TaMo7 [Immm] | r2SCAN meta-GGA | V/N 15.9 A^3/atom